Task: estimate the DD-PBE0 on HSE06 geometries result for the complex formed by aluminum-site magnesium and hydrogen in an interstitial position in w-AlN (charge +1, spin 1/2, about Cs symmetry, nucleus: Al with 4 N at 1.87 to 1.91 Å, 1.91 Å from the atom with the most spin).
Answer: ²⁷Al CQ 5.09 MHz and spin density integrated over the atom's Voronoi cell -0.001 electrons

Q: What does DFT-HSE06 give for Hf on Al's site next to Mg on Al's site in alpha-Al2O3 (R-3c) (charge +1, spin 1/2, about C1 symmetry, nucleus: Al with 6 O at 1.81 to 2.00 Å, 1.84 Å from the atom with the most spin)?
A: The ²⁷Al CQ is -3.42 MHz, the EFG asymmetry (Vxx − Vyy)/Vzz is 0.80, the spin density integrated over the atom's Voronoi cell is -0.009 electrons, the net s-electron spin within the atom's projector augmented-wave sphere is -0.003 electrons, the p contribution to the site's PAW-sphere spin magnetisation is -0.005 electrons and the d-projected spin magnetization within the atom's PAW sphere is -0.002 electrons.